* LaIrRh in Imma: PBEsol volume 18 Å³/atom
* orthorhombic GaRhLa in Amm2, #38: PBEsol volume 22 Å³/atom